[r²SCAN+rVV10] fcc aluminum(110)/rhombohedral LaCuO₂(11-20), fit 3 (remark: this method failed a lab check: work of separation): work of separation (WoS) = 1.43 J/m2
[r²SCAN+rVV10] cubic ZrIr₃(100)/tetragonal CdZnTe₂(001) [zincblende (100)]: smallest cross-interface atomic separation = 2.49 angstrom, dipole-induced potential shift at the interface = 0.420 eV
[r²SCAN+rVV10 with HSE06 band edges] antimony(01-12)/monolayer α-In₂Se₃ (octahedral indium down) contact (remark: this method failed a lab check: a barrier's change between two contacts, against spectra): φ_Bn = -0.361 eV, φ_Bp = 1.90 eV
[r²SCAN+rVV10] (0 1 0)-oriented Bi₂Ca surface in Cmcm, No. 63: work function = 3.6 eV
[HSE06 + spin-orbit coupling] In0.1875Ga0.8125Sb/In0.25Al0.75Sb on In0.125Al0.875Sb(001): conduction band offset (In₀.₂₅Al₀.₇₅Sb relative to In₀.₁₈₇₅Ga₀.₈₁₂₅Sb) = 0.759 eV, valence band offset (In₀.₁₈₇₅Ga₀.₈₁₂₅Sb relative to In₀.₂₅Al₀.₇₅Sb) = 0.322 eV, calculated energy gap of In₀.₁₈₇₅Ga₀.₈₁₂₅Sb = 0.327 eV, calculated energy gap of In₀.₂₅Al₀.₇₅Sb = 1.41 eV
[r²SCAN+rVV10 with HSE06 band edges] Pnma Ca2Si(100) on I41/amd ZrSiO4(110): valence band offset (Ca₂Si relative to ZrSiO₄) = 5.65 eV, conduction band offset (Ca₂Si relative to ZrSiO₄) = -0.165 eV
[r2SCAN] Ti₃C₂ MXene in P6₃/mmc, No. 194: total magnetic moment per atom = 0.0 Bohr magnetons per atom
[r²SCAN+rVV10] boron nitride/WTeSe heterobilayer: interlayer binding energy = 17.0 meV/Å^2, d_int = 3.48 angstrom, interface dipole (ID) = -0.157 eV
[r²SCAN+rVV10 with HSE06 band edges] Cmcm LaRh(010) on P-3m1 CaMg2Bi2(0001) (remark: this method failed a lab check: a barrier's change between two metals on one substrate): φ_Bn = 0.671 eV
[r²SCAN+rVV10] cubic gallium phosphide (110)/rhombohedral bismuth telluride (0001), fit 2: work of separation (WoS) = 0.287 J/m2, smallest cross-interface atomic separation = 3.22 angstrom, dipole-induced potential shift at the interface = 0.306 eV
[r²SCAN+rVV10] hafnium oxide (010) (Pbca)/tetragonal barium triselenide (001): work of separation (WoS) = 1.19 J/m2, smallest cross-interface atomic separation = 2.69 angstrom, dipole-induced potential shift at the interface = 0.189 eV
[r²SCAN+rVV10 with HSE06 band edges] tungsten sulfoselenide/PtTeS heterobilayer (remark: this method failed a lab check: barrier for holes): valence band offset (PtTeS relative to WSeS) = -0.518 eV
[r²SCAN+rVV10 with HSE06 band edges] hexagonal potassium antimonide (0001) covered by cuprite cuprous oxide (111): valence band offset (Cu₂O relative to K₃Sb) = 0.0758 eV, conduction band offset (Cu₂O relative to K₃Sb) = 1.16 eV
[r²SCAN+rVV10] Fm-3m PbTe(110) on R-3m SrZrN2(10-14): work of separation (WoS) = 0.657 J/m2, smallest cross-interface atomic separation = 2.31 angstrom, dipole-induced potential shift at the interface = 1.33 eV
[r²SCAN+rVV10] AgMg(110) on top of hafnium carbide (110): metal–substrate distance = 2.10 angstrom
[r²SCAN+rVV10] cubic iron rhodium (100)/tetragonal tungsten disilicide (001): work of separation (WoS) = 4.82 J/m2, smallest cross-interface atomic separation = 2.20 angstrom, CPD = -0.292 eV
[r²SCAN+rVV10] cubic hafnium nitride (100)/tetragonal InGaP₂(112) [zincblende (110)] (remark: this method failed a lab check: work of separation): work of separation (WoS) = 1.74 J/m2
[r²SCAN+rVV10 with HSE06 band edges] monoclinic Ni₃Sn₄(001)/cubic Sc₄C₃(110) contact (remark: this method failed a lab check: a barrier's change between two metals on one substrate): φ_Bn = 1.07 eV, φ_Bp = -0.0962 eV
[r²SCAN+rVV10] iridium(111) on top of beryllium aluminate (101): metal–substrate distance = 1.75 angstrom
[r2SCAN] WSi2 on BAs(110): interfacial energy = 2.10 J/m2
[r2SCAN] ordered NiGe₀.₁₂₅Si₀.₈₇₅ in P-1, No. 2: volumetric mass density = 6.35 g/cm³, energy relative to competing phases = 12 meV/atom, cohesion energy = 5.06 eV per atom, DOS(E_F) = 0.26 per eV per atom
[r²SCAN+rVV10] cubic indium arsenide (110)/cubic Ca₃BiN(110): work of separation (WoS) = 0.694 J/m2, smallest cross-interface atomic separation = 2.83 angstrom, dipole-induced potential shift at the interface = 2.66 eV
[r²SCAN+rVV10] purple plague (111)/monolayer zirconium trisulfide contact (remark: the sheet didn't stay whole): unrelaxed work of separation W_sep = 2.15 J/m2, interlayer spacing at the contact = 2.15 angstrom, WF of the contact = 4.40 eV, change in vacuum level upon adsorption of the 2D material = 0.610 eV
[r²SCAN+rVV10 with HSE06 band edges] cubic silicon(100) covered by trigonal actinium oxide (01-11): valence band offset (Ac₂O₃ relative to Si) = -2.55 eV, conduction band offset (Ac₂O₃ relative to Si) = 1.21 eV
[r²SCAN+rVV10] monoclinic lanthanum tantalate (100)/tetragonal copper indium diselenide (110): work of separation (WoS) = 0.715 J/m2, smallest cross-interface atomic separation = 2.16 angstrom, dipole-induced potential shift at the interface = -1.04 eV
[r²SCAN+rVV10] tetragonal titanium aluminide (110)/CsCl-type PrHg(110): work of separation (WoS) = 2.07 J/m2, smallest cross-interface atomic separation = 2.79 angstrom, CPD = 0.836 eV
[r²SCAN+rVV10 with HSE06 band edges] zircon-type hafnium silicate (110) covered by hexagonal BaAgSb(10-10): valence band offset (BaAgSb relative to HfSiO₄) = 6.12 eV, conduction band offset (BaAgSb relative to HfSiO₄) = -0.819 eV
[r²SCAN+rVV10] double perovskite tricalcium tungstate (010)/cubic ErNiSb(110): work of separation (WoS) = 1.38 J/m2, smallest cross-interface atomic separation = 2.13 angstrom, dipole-induced potential shift at the interface = -0.495 eV
[r²SCAN+rVV10] bcc molybdenum(110)/tetragonal yttrium phosphate (100), fit 2: smallest cross-interface atomic separation = 2.18 angstrom, dipole-induced potential shift at the interface = 0.452 eV
[r²SCAN+rVV10] fluorite calcium fluoride (111)/4H-CdBr₂(0001) [4H polytype], fit 2: work of separation (WoS) = 0.189 J/m2, smallest cross-interface atomic separation = 3.06 angstrom, dipole-induced potential shift at the interface = 0.143 eV
[r²SCAN+rVV10] cubic lead sulfide (100)/tetragonal calcium hydride chloride (001): work of separation (WoS) = 0.248 J/m2, smallest cross-interface atomic separation = 3.35 angstrom, dipole-induced potential shift at the interface = 0.0990 eV
[r²SCAN+rVV10 with HSE06 band edges] monoclinic lanthanum disilicate (001) covered by cubic gallium arsenide (100), fit 2: valence band offset (GaAs relative to La₂Si₂O₇) = 3.86 eV, conduction band offset (GaAs relative to La₂Si₂O₇) = -1.79 eV